Calculated properties

EuBN<sub>2</sub> (space group R-3c) | r2SCAN | elastic stiffness constant C<sub>11</sub>: 306 GPa | elastic stiffness constant C<sub>12</sub>: 150 GPa | elastic stiffness constant C<sub>13</sub>: 64.9 GPa | elastic stiffness constant C<sub>33</sub>: 146 GPa | elastic stiffness constant C<sub>44</sub>: 41.8 GPa | elastic stiffness constant C<sub>14</sub>: -17.2 GPa
Cu(O<sub>2</sub>)F<sub>3</sub> (space group P2/m) | r2SCAN+rVV10 | elastic stiffness constant C<sub>11</sub>: 215 GPa | elastic stiffness constant C<sub>12</sub>: 19.3 GPa | elastic stiffness constant C<sub>13</sub>: 12.2 GPa | elastic stiffness constant C<sub>22</sub>: 132 GPa | elastic stiffness constant C<sub>23</sub>: 14.8 GPa | elastic stiffness constant C<sub>33</sub>: 27.0 GPa
SrMoSiO5 (space group C2/c) | r2SCAN+U | elastic stiffness constant C<sub>46</sub>: 12.0 GPa
tantalum oxide phosphate (TaO(PO<sub>4</sub>)) (space group Pnma) | r2SCAN | elastic stiffness constant C<sub>44</sub>: 87.5 GPa | elastic stiffness constant C<sub>55</sub>: 66.4 GPa | elastic stiffness constant C<sub>66</sub>: 47.9 GPa
TaVFe2Sb2 (space group Pm) | r2SCAN | elastic stiffness constant C<sub>46</sub>: -0.7 GPa
Cu<sub>2</sub>AuZn<sub>8</sub> (space group Imm2) | r2SCAN | elastic stiffness constant C<sub>44</sub>: 53.8 GPa | elastic stiffness constant C<sub>55</sub>: 49.4 GPa | elastic stiffness constant C<sub>66</sub>: 41.2 GPa
V9Se8 (space group P1) | r2SCAN | elastic stiffness constant C<sub>44</sub>: 47.5 GPa | elastic stiffness constant C<sub>55</sub>: 41.3 GPa | elastic stiffness constant C<sub>66</sub>: 26.6 GPa | elastic stiffness constant C<sub>14</sub>: 3.0 GPa | elastic stiffness constant C<sub>15</sub>: -2.3 GPa | elastic stiffness constant C<sub>16</sub>: 2.0 GPa
vanadium(IV) oxide(B) | r2SCAN+U | elastic stiffness constant C<sub>11</sub>: 281 GPa | elastic stiffness constant C<sub>12</sub>: 126 GPa | elastic stiffness constant C<sub>13</sub>: 138 GPa | elastic stiffness constant C<sub>22</sub>: 361 GPa | elastic stiffness constant C<sub>23</sub>: 121 GPa | elastic stiffness constant C<sub>33</sub>: 224 GPa
AgNiCo<sub>4</sub>S<sub>8</sub> (space group F-43m) | r2SCAN | elastic stiffness constant C<sub>11</sub>: 148 GPa | elastic stiffness constant C<sub>12</sub>: 87.3 GPa | elastic stiffness constant C<sub>44</sub>: 44.8 GPa
Bi2SiO5 (space group C2/c) | r2SCAN | elastic stiffness constant C<sub>46</sub>: 0.4 GPa
Ba<sub>2</sub>CuAs<sub>2</sub> (space group C2/m) | r2SCAN+rVV10 | elastic stiffness constant C<sub>11</sub>: 86.9 GPa | elastic stiffness constant C<sub>12</sub>: 24.6 GPa | elastic stiffness constant C<sub>13</sub>: 34.2 GPa | elastic stiffness constant C<sub>22</sub>: 104 GPa | elastic stiffness constant C<sub>23</sub>: 26.2 GPa | elastic stiffness constant C<sub>33</sub>: 87.7 GPa
Tb2FeGa8 (space group P4/mmm) | r2SCAN | elastic stiffness constant C<sub>11</sub>: 157 GPa | elastic stiffness constant C<sub>12</sub>: 29.9 GPa | elastic stiffness constant C<sub>13</sub>: 46.1 GPa | elastic stiffness constant C<sub>33</sub>: 157 GPa | elastic stiffness constant C<sub>44</sub>: 51.6 GPa | elastic stiffness constant C<sub>66</sub>: 46.8 GPa
Y3Ni2Ga7 (space group Cmmm) | r2SCAN | elastic stiffness constant C<sub>11</sub>: 188 GPa | elastic stiffness constant C<sub>12</sub>: 67.4 GPa | elastic stiffness constant C<sub>13</sub>: 29.2 GPa | elastic stiffness constant C<sub>22</sub>: 172 GPa | elastic stiffness constant C<sub>23</sub>: 63.0 GPa | elastic stiffness constant C<sub>33</sub>: 172 GPa
Er<sub>3</sub>Ru<sub>2</sub>Ge<sub>3</sub> (space group Cmcm) | r2SCAN | elastic stiffness constant C<sub>11</sub>: 205 GPa | elastic stiffness constant C<sub>12</sub>: 91.9 GPa | elastic stiffness constant C<sub>13</sub>: 66.3 GPa | elastic stiffness constant C<sub>22</sub>: 175 GPa | elastic stiffness constant C<sub>23</sub>: 65.0 GPa | elastic stiffness constant C<sub>33</sub>: 215 GPa
BaNb<sub>8</sub>O<sub>14</sub> (space group Pbam) | r2SCAN | elastic stiffness constant C<sub>11</sub>: 252 GPa | elastic stiffness constant C<sub>12</sub>: 136 GPa | elastic stiffness constant C<sub>13</sub>: 117 GPa | elastic stiffness constant C<sub>22</sub>: 357 GPa | elastic stiffness constant C<sub>23</sub>: 132 GPa | elastic stiffness constant C<sub>33</sub>: 378 GPa
Mn<sub>2</sub>IrPt<sub>9</sub> (space group P4/mmm) | r2SCAN | elastic stiffness constant C<sub>11</sub>: 341 GPa | elastic stiffness constant C<sub>12</sub>: 203 GPa | elastic stiffness constant C<sub>13</sub>: 194 GPa | elastic stiffness constant C<sub>33</sub>: 334 GPa | elastic stiffness constant C<sub>44</sub>: 108 GPa | elastic stiffness constant C<sub>66</sub>: 110 GPa
Mg<sub>14</sub>CoAlO<sub>16</sub> (space group Pmmm) | r2SCAN+U | elastic stiffness constant C<sub>44</sub>: 142 GPa | elastic stiffness constant C<sub>55</sub>: 143 GPa | elastic stiffness constant C<sub>66</sub>: 146 GPa
zinc diarsenide (ZnAs<sub>2</sub>) (space group P2<sub>1</sub>/c) | r2SCAN | elastic stiffness constant C<sub>11</sub>: 101 GPa | elastic stiffness constant C<sub>12</sub>: 45.3 GPa | elastic stiffness constant C<sub>13</sub>: 39.7 GPa | elastic stiffness constant C<sub>22</sub>: 109 GPa | elastic stiffness constant C<sub>23</sub>: 21.9 GPa | elastic stiffness constant C<sub>33</sub>: 119 GPa
NaCo2As3O10 (space group P-1) | r2SCAN+U | elastic stiffness constant C<sub>45</sub>: 5.4 GPa | elastic stiffness constant C<sub>46</sub>: 7.2 GPa | elastic stiffness constant C<sub>56</sub>: -2.2 GPa
MgCo<sub>3</sub>FeO<sub>8</sub> (space group C2/m) | r2SCAN+U | elastic stiffness constant C<sub>46</sub>: -5.4 GPa
Y<sub>2</sub>Ga<sub>2</sub>Al<sub>3</sub> (space group C2/m) | r2SCAN | elastic stiffness constant C<sub>11</sub>: 165 GPa | elastic stiffness constant C<sub>12</sub>: 38.0 GPa | elastic stiffness constant C<sub>13</sub>: 43.9 GPa | elastic stiffness constant C<sub>22</sub>: 157 GPa | elastic stiffness constant C<sub>23</sub>: 61.2 GPa | elastic stiffness constant C<sub>33</sub>: 136 GPa
C18H16Cl2N2O10 (space group P-1) | r2SCAN+rVV10 | elastic stiffness constant C<sub>24</sub>: 0.3 GPa | elastic stiffness constant C<sub>25</sub>: 1.3 GPa | elastic stiffness constant C<sub>26</sub>: -0.1 GPa | elastic stiffness constant C<sub>34</sub>: -3.7 GPa | elastic stiffness constant C<sub>35</sub>: 8.8 GPa | elastic stiffness constant C<sub>36</sub>: -3.4 GPa
AgSbSe<sub>3</sub> (space group C2/m) | r2SCAN+rVV10 | elastic stiffness constant C<sub>11</sub>: 45.5 GPa | elastic stiffness constant C<sub>12</sub>: 29.7 GPa | elastic stiffness constant C<sub>13</sub>: 25.2 GPa | elastic stiffness constant C<sub>22</sub>: 82.6 GPa | elastic stiffness constant C<sub>23</sub>: 27.6 GPa | elastic stiffness constant C<sub>33</sub>: 56.7 GPa
C12H12Dy2N2O16 (space group P-1) | r2SCAN+rVV10 | elastic stiffness constant C<sub>11</sub>: 55.5 GPa | elastic stiffness constant C<sub>12</sub>: 35.3 GPa | elastic stiffness constant C<sub>13</sub>: 36.6 GPa | elastic stiffness constant C<sub>22</sub>: 66.6 GPa | elastic stiffness constant C<sub>23</sub>: 34.1 GPa | elastic stiffness constant C<sub>33</sub>: 56.8 GPa